First-principles data

r²SCAN run on amorphous InGaZnO4 of low density (5.53 g/cm³), O atom (bonded to 1 In, 1 Ga and 1 Zn; 3.26 Å from the defect) at an O vacancy (charge +2; the missing O was bonded to 2 In and 2 Ga; nearest metals In at 2.3 Å, Ga at 2.5 Å, In at 2.6 Å, Ga at 3.0 Å and Ga at 3.3 Å) (remark: not checked against measurements; a learned potential made the glass; without the cell's charged background, about 0.2 eV higher per unit of positive charge; with the core hole its sign may differ) finished: initial-state O 1s core-level shift (CLS) from the mean O binding energy in the defect-free film = 0.07 eV, initial-state O 1s core-level binding energy shift relative to the same atom in the defect-free structure = 0.11 eV
r²SCAN run on non-crystalline In-Zn oxide of metal composition In:Zn = 1:5, O atom (neighbours Zn at 1.95 Å (which has 4 O), Zn at 2.01 Å (4 O), Zn at 2.01 Å (4 O), In at 2.19 Å (5 O)), pristine structure from quench run 2 (remark: not checked against measurements; a learned potential made the glass) finished: initial-state O 1s core-level shift (CLS) from the mean O binding energy in the defect-free film = 0.08 eV
r²SCAN run on amorphous indium gallium zinc oxide with an atomic ratio of In:Ga:Zn = 1:1:4, O atom (bonded to 1 In and 3 Zn; 3.41 Å from the defect) at an O vacancy (charge +2; the missing O was bonded to 1 In and 3 Zn; nearest metals Zn at 2.0 Å, Zn at 2.3 Å, In at 2.4 Å, Zn at 2.6 Å and Zn at 3.3 Å) (remark: not checked against measurements; a learned potential made the glass; without the cell's charged background, about 0.2 eV higher per unit of positive charge; with the core hole its sign may differ) finished: initial-state O 1s core-level shift (CLS) from the mean O binding energy in the defect-free film = 0.17 eV, initial-state O 1s core-level binding energy shift relative to the same atom in the defect-free structure = -0.06 eV
r²SCAN run on non-crystalline In-Ga oxide of metal composition In:Ga = 1:5, O atom (bonded to 3 Ga; 1.86 Å from the defect) at interstitial H (charge -1; as a hydroxyl; nearest metals Ga at 2.5 Å, In at 2.6 Å, Ga at 2.7 Å, Ga at 3.0 Å and Ga at 3.1 Å) (remark: not checked against measurements; a learned potential made the glass; metals trap two of the electrons, and in HSE06 such forms are almost never as stable as charge +1; without the cell's charged background, about 0.2 eV higher per unit of positive charge; with the core hole its sign may differ) finished: initial-state O 1s core-level shift (CLS) from the mean O binding energy in the defect-free film = -0.07 eV, initial-state O 1s core-level binding energy shift relative to the same atom in the defect-free structure = 0.19 eV
r²SCAN run on amorphous Ga-Zn oxide (Ga:Zn = 5:1), O atom (neighbours Ga at 1.91 Å (which has 5 O), Ga at 1.92 Å (5 O), Zn at 2.02 Å (5 O); 2.94 Å from the defect) at an O vacancy (charge 0; the missing O was bonded to 2 Ga and 2 Zn; nearest metals Ga at 1.5 Å, Ga at 1.7 Å, Zn at 2.5 Å, Zn at 2.6 Å and Ga at 3.3 Å) (remark: not checked against measurements; a learned potential made the glass; with the core hole its sign may differ) finished: initial-state O 1s core-level shift (CLS) from the mean O binding energy in the defect-free film = -0.20 eV, initial-state O 1s core-level binding energy shift relative to the same atom in the defect-free structure = -0.30 eV
r²SCAN run on amorphous In2O3, O atom (bonded to 4 In; 3.49 Å from the defect) at interstitial H (charge -1; as a hydroxyl; nearest metals In at 2.3 Å, In at 2.6 Å, In at 2.7 Å, In at 2.8 Å and In at 3.0 Å) (remark: not checked against measurements; a learned potential made the glass; it may ionize in a larger cell; metals trap two of the electrons, and in HSE06 such forms are almost never as stable as charge +1; includes a lasting rearrangement of the glass; without the cell's charged background, about 0.2 eV higher per unit of positive charge; with the core hole its sign may differ) finished: initial-state O 1s core-level shift (CLS) from the mean O binding energy in the defect-free film = -0.21 eV, initial-state O 1s core-level binding energy shift relative to the same atom in the defect-free structure = -0.17 eV
r²SCAN run on amorphous indium gallium zinc oxide with an atomic ratio of In:Ga:Zn = 1:3:6, O atom (neighbours Ga at 1.92 Å (which has 4 O), Zn at 2.02 Å (4 O), Zn at 2.02 Å (4 O), Zn at 2.11 Å (4 O); 2.99 Å from the defect) at interstitial H (charge -1; as H on metal; nearest metals Zn at 1.6 Å, Zn at 1.7 Å, Ga at 2.3 Å, Zn at 2.9 Å and Zn at 3.0 Å) (remark: not checked against measurements; a learned potential made the glass; usually not the lowest form at this charge; without the cell's charged background, about 0.2 eV higher per unit of positive charge; with the core hole its sign may differ) finished: initial-state O 1s core-level shift (CLS) from the mean O binding energy in the defect-free film = 0.40 eV, initial-state O 1s core-level binding energy shift relative to the same atom in the defect-free structure = 0.24 eV
r²SCAN run on amorphous indium gallium zinc oxide with an atomic ratio of In:Ga:Zn = 3:1:1, O atom (bonded to 4 In; 2.76 Å from the defect) at interstitial H (charge -1; as a hydroxyl; nearest metals In at 2.5 Å, In at 2.6 Å, In at 2.7 Å, Zn at 2.8 Å and In at 2.8 Å) (remark: not checked against measurements; a learned potential made the glass; metals trap two of the electrons, and in HSE06 such forms are almost never as stable as charge +1; includes a lasting rearrangement of the glass; without the cell's charged background, about 0.2 eV higher per unit of positive charge; with the core hole its sign may differ) finished: initial-state O 1s core-level shift (CLS) from the mean O binding energy in the defect-free film = 0.08 eV, initial-state O 1s core-level binding energy shift relative to the same atom in the defect-free structure = 0.13 eV
r²SCAN run on non-crystalline In-Ga oxide of metal composition In:Ga = 3:1, O atom (bonded to 2 In and 1 Ga; 3.99 Å from the defect) at an O vacancy (charge +2; the missing O was bonded to 3 In; nearest metals In at 2.3 Å, In at 2.5 Å, In at 2.6 Å, In at 2.6 Å and Ga at 3.5 Å) (remark: not checked against measurements; a learned potential made the glass; without the cell's charged background, about 0.2 eV higher per unit of positive charge; with the core hole its sign may differ) finished: initial-state O 1s core-level shift (CLS) from the mean O binding energy in the defect-free film = -0.06 eV, initial-state O 1s core-level binding energy shift relative to the same atom in the defect-free structure = -0.17 eV
r²SCAN run on non-crystalline In-Ga oxide of metal composition In:Ga = 1:1, O atom (bonded to 2 In and 1 Ga; 2.92 Å from the defect) at interstitial H (charge -1; as H on metal; nearest metals In at 1.8 Å, Ga at 2.3 Å, Ga at 2.9 Å, In at 3.0 Å and Ga at 3.2 Å) (remark: not checked against measurements; a learned potential made the glass; usually not the lowest form at this charge; without the cell's charged background, about 0.2 eV higher per unit of positive charge; with the core hole its sign may differ) finished: initial-state O 1s core-level shift (CLS) from the mean O binding energy in the defect-free film = -0.57 eV, initial-state O 1s core-level binding energy shift relative to the same atom in the defect-free structure = -0.44 eV
r²SCAN run on amorphous In-Ga-Zn oxide (In:Ga:Zn = 4:1:1), O atom (bonded to 3 In; to 3 In and 1 Zn without the defect; 2.68 Å from the defect) at an O vacancy holding two H (charge 0; as two H on metals; the missing O was bonded to 3 In and 1 Zn; nearest metals In at 2.1 Å, In at 2.1 Å, In at 2.1 Å, In at 3.3 Å and In at 3.8 Å) (remark: not checked against measurements; a learned potential made the glass; includes a lasting rearrangement of the glass; with the core hole its sign may differ) finished: initial-state O 1s core-level shift (CLS) from the mean O binding energy in the defect-free film = 0.08 eV, initial-state O 1s core-level binding energy shift relative to the same atom in the defect-free structure = -0.10 eV
r²SCAN run on amorphous indium gallium zinc oxide with an atomic ratio of In:Ga:Zn = 5:1:3, O atom (bonded to 3 In and 1 Zn; 3.24 Å from the defect) at an O vacancy holding one H (charge +1; as H on metal; the missing O was bonded to 3 In and 1 Zn; nearest metals Zn at 1.6 Å, In at 2.1 Å, In at 2.6 Å, Zn at 3.0 Å and In at 3.0 Å) (remark: not checked against measurements; a learned potential made the glass; without the cell's charged background, about 0.2 eV higher per unit of positive charge; with the core hole its sign may differ) finished: initial-state O 1s core-level shift (CLS) from the mean O binding energy in the defect-free film = -0.20 eV, initial-state O 1s core-level binding energy shift relative to the same atom in the defect-free structure = -0.23 eV
r²SCAN run on amorphous indium gallium zinc oxide with an atomic ratio of In:Ga:Zn = 1:1:2, O atom (bonded to 1 In, 1 Ga and 2 Zn; 3.37 Å from the defect) at interstitial H (charge -1; as a hydroxyl; nearest metals Zn at 2.6 Å, Zn at 2.6 Å, Ga at 2.6 Å, Ga at 2.6 Å and In at 2.9 Å) (remark: not checked against measurements; a learned potential made the glass; metals trap two of the electrons, and in HSE06 such forms are almost never as stable as charge +1; includes a lasting rearrangement of the glass; without the cell's charged background, about 0.2 eV higher per unit of positive charge; with the core hole its sign may differ) finished: initial-state O 1s core-level shift (CLS) from the mean O binding energy in the defect-free film = 0.08 eV, initial-state O 1s core-level binding energy shift relative to the same atom in the defect-free structure = 0.02 eV
r²SCAN run on amorphous In-Ga-Zn oxide (In:Ga:Zn = 4:2:3), O atom (bonded to 1 In and 2 Ga; to 2 In and 1 Ga without the defect; 3.94 Å from the defect) at an O vacancy (charge +2; the missing O was bonded to 1 In, 1 Ga and 2 Zn; nearest metals Zn at 2.3 Å, Zn at 2.3 Å, Ga at 2.9 Å, Ga at 3.2 Å and In at 3.7 Å) (remark: not checked against measurements; a learned potential made the glass; includes a lasting rearrangement of the glass; without the cell's charged background, about 0.2 eV higher per unit of positive charge; with the core hole its sign may differ) finished: initial-state O 1s core-level shift (CLS) from the mean O binding energy in the defect-free film = -0.54 eV, initial-state O 1s core-level binding energy shift relative to the same atom in the defect-free structure = -0.25 eV
r²SCAN run on amorphous Ga2O3, O atom (bonded to 4 Ga; 2.34 Å from the defect) at an O vacancy (charge 0; the missing O was bonded to 3 Ga; nearest metals Ga at 1.3 Å, Ga at 1.7 Å, Ga at 2.4 Å, Ga at 3.3 Å and Ga at 3.7 Å) (remark: not checked against measurements; a learned potential made the glass; with the core hole its sign may differ) finished: initial-state O 1s core-level shift (CLS) from the mean O binding energy in the defect-free film = 0.19 eV, initial-state O 1s core-level binding energy shift relative to the same atom in the defect-free structure = 0.38 eV
r²SCAN run on amorphous indium gallium zinc oxide with an atomic ratio of In:Ga:Zn = 10:1:1, O atom (bonded to 3 In and 1 Ga; 3.03 Å from the defect) at an O vacancy (charge 0; the missing O was bonded to 2 In and 1 Ga; nearest metals In at 1.7 Å, In at 1.8 Å, Ga at 2.2 Å, In at 3.6 Å and Zn at 3.8 Å) (remark: not checked against measurements; a learned potential made the glass; it may ionize in a larger cell; with the core hole its sign may differ) finished: initial-state O 1s core-level shift (CLS) from the mean O binding energy in the defect-free film = 0.03 eV, initial-state O 1s core-level binding energy shift relative to the same atom in the defect-free structure = 0.14 eV
r²SCAN run on amorphous indium gallium zinc oxide with an atomic ratio of In:Ga:Zn = 3:1:2, O atom (bonded to 2 In and 1 Zn; to 2 In and 2 Zn without the defect; 3.07 Å from the defect) at an O vacancy holding one H (charge +1; as H on metal; the missing O was bonded to 3 In and 1 Zn; nearest metals Zn at 1.7 Å, In at 2.2 Å, In at 2.5 Å, In at 2.6 Å and In at 3.4 Å) (remark: not checked against measurements; a learned potential made the glass; includes a lasting rearrangement of the glass; without the cell's charged background, about 0.2 eV higher per unit of positive charge; with the core hole its sign may differ) finished: initial-state O 1s core-level shift (CLS) from the mean O binding energy in the defect-free film = 0.08 eV, initial-state O 1s core-level binding energy shift relative to the same atom in the defect-free structure = -0.39 eV
r²SCAN run on non-crystalline In-Zn oxide of metal composition In:Zn = 1:1, O atom (bonded to 3 In and 1 Zn; 3.37 Å from the defect) at an O vacancy (charge 0; the missing O was bonded to 4 In; nearest metals In at 1.9 Å, In at 2.1 Å, In at 2.2 Å, In at 2.4 Å and Zn at 3.5 Å) (remark: not checked against measurements; a learned potential made the glass; it may ionize in a larger cell; with the core hole its sign may differ) finished: initial-state O 1s core-level shift (CLS) from the mean O binding energy in the defect-free film = -0.36 eV, initial-state O 1s core-level binding energy shift relative to the same atom in the defect-free structure = -0.15 eV
r²SCAN run on amorphous indium gallium zinc oxide with an atomic ratio of In:Ga:Zn = 2:1:1, O atom (bonded to 1 Ga and 2 Zn; 3.06 Å from the defect) at interstitial H (charge -1; as H on metal; nearest metals Zn at 1.7 Å, Zn at 1.7 Å, In at 2.5 Å, Ga at 3.0 Å and Zn at 3.2 Å) (remark: not checked against measurements; a learned potential made the glass; usually not the lowest form at this charge; without the cell's charged background, about 0.2 eV higher per unit of positive charge; with the core hole its sign may differ) finished: initial-state O 1s core-level shift (CLS) from the mean O binding energy in the defect-free film = -0.63 eV, initial-state O 1s core-level binding energy shift relative to the same atom in the defect-free structure = -0.30 eV
r²SCAN run on amorphous indium gallium zinc oxide with an atomic ratio of In:Ga:Zn = 1:4:1, O atom (bonded to 3 Ga and 1 Zn; to 3 Ga without the defect; 3.38 Å from the defect) at an O vacancy (charge 0; the missing O was bonded to 1 In and 2 Ga; nearest metals In at 1.1 Å, Ga at 1.5 Å, Ga at 3.2 Å, Ga at 3.3 Å and Ga at 3.4 Å) (remark: not checked against measurements; a learned potential made the glass; includes a lasting rearrangement of the glass; with the core hole its sign may differ) finished: initial-state O 1s core-level shift (CLS) from the mean O binding energy in the defect-free film = -0.03 eV, initial-state O 1s core-level binding energy shift relative to the same atom in the defect-free structure = 0.28 eV
r²SCAN run on non-crystalline In-Zn oxide of metal composition In:Zn = 5:1, O atom (bonded to 4 In; 3.26 Å from the defect) at an O vacancy (charge +2; the missing O was bonded to 4 In; nearest metals In at 2.1 Å, In at 2.2 Å, In at 2.3 Å, In at 2.3 Å and In at 3.4 Å) (remark: not checked against measurements; a learned potential made the glass; includes a lasting rearrangement of the glass; without the cell's charged background, about 0.2 eV higher per unit of positive charge; with the core hole its sign may differ) finished: initial-state O 1s core-level shift (CLS) from the mean O binding energy in the defect-free film = 0.23 eV, initial-state O 1s core-level binding energy shift relative to the same atom in the defect-free structure = 0.04 eV
r²SCAN run on amorphous indium gallium zinc oxide with an atomic ratio of In:Ga:Zn = 2:1:2, O atom (bonded to 2 In and 1 Ga; to 3 In and 1 Ga without the defect; 2.61 Å from the defect) at an O vacancy holding one H (charge -1; as H on metal; the missing O was bonded to 3 In and 1 Ga; nearest metals Ga at 1.6 Å, In at 2.2 Å, In at 2.4 Å, In at 2.5 Å and Ga at 3.4 Å) (remark: not checked against measurements; a learned potential made the glass; it may ionize in a larger cell; metals trap two of the electrons, and in HSE06 such forms are almost never as stable as charge +1; includes a lasting rearrangement of the glass; without the cell's charged background, about 0.2 eV higher per unit of positive charge; with the core hole its sign may differ) finished: initial-state O 1s core-level shift (CLS) from the mean O binding energy in the defect-free film = -0.11 eV, initial-state O 1s core-level binding energy shift relative to the same atom in the defect-free structure = -0.42 eV
r²SCAN run on amorphous indium gallium zinc oxide with an atomic ratio of In:Ga:Zn = 2:3:1, O atom (neighbours Ga at 1.87 Å (which has 4 O), In at 2.15 Å (5 O), In at 2.18 Å (6 O); 2.6 Å from the defect) at an O vacancy (charge +2; the missing O was bonded to 1 In and 2 Ga; nearest metals Ga at 2.2 Å, In at 2.3 Å, Ga at 2.4 Å, Ga at 3.4 Å and Zn at 3.5 Å) (remark: not checked against measurements; a learned potential made the glass; without the cell's charged background, about 0.2 eV higher per unit of positive charge; with the core hole its sign may differ) finished: initial-state O 1s core-level shift (CLS) from the mean O binding energy in the defect-free film = 0.17 eV, initial-state O 1s core-level binding energy shift relative to the same atom in the defect-free structure = 0.84 eV
r²SCAN run on amorphous indium gallium zinc oxide with an atomic ratio of In:Ga:Zn = 2:1:3, O atom (bonded to 1 Ga and 2 Zn; 2.69 Å from the defect) at an O vacancy holding one H (charge -1; as H on metal; the missing O was bonded to 1 In, 1 Ga and 2 Zn; nearest metals In at 1.9 Å, Ga at 1.9 Å, Zn at 2.4 Å, Zn at 2.4 Å and Zn at 3.4 Å) (remark: not checked against measurements; a learned potential made the glass; it may ionize in a larger cell; metals trap two of the electrons, and in HSE06 such forms are almost never as stable as charge +1; without the cell's charged background, about 0.2 eV higher per unit of positive charge; with the core hole its sign may differ) finished: initial-state O 1s core-level shift (CLS) from the mean O binding energy in the defect-free film = 0.21 eV, initial-state O 1s core-level binding energy shift relative to the same atom in the defect-free structure = -0.15 eV
r²SCAN run on amorphous In-Zn oxide (In:Zn = 1:3), O atom (neighbours Zn at 1.94 Å (which has 4 O), Zn at 1.98 Å (4 O), Zn at 1.99 Å (5 O), Zn at 2.15 Å (4 O); 3.55 Å from the defect) at an O vacancy (charge 0; the missing O was bonded to 4 Zn; nearest metals Zn at 1.5 Å, Zn at 1.9 Å, Zn at 2.2 Å, Zn at 2.3 Å and Zn at 3.3 Å) (remark: not checked against measurements; a learned potential made the glass; includes a lasting rearrangement of the glass; with the core hole its sign may differ) finished: initial-state O 1s core-level shift (CLS) from the mean O binding energy in the defect-free film = -0.13 eV, initial-state O 1s core-level binding energy shift relative to the same atom in the defect-free structure = -0.32 eV